crystal	space group	system	method	nearest-neighbor Ce-N distance (charge state +1) [Å]	Ce displacement from the ideal lattice site, charge state +1 [Å]	nearest-neighbor Ce-N distance (charge state 0) [Å]	Ce displacement from the ideal lattice site, charge state 0 [Å]
InAl₇N₈	#8	cerium-for-indium substitution (CeIn), an ordered alloy	DD-RSH-CAM	2.13	0.04	2.22	0.03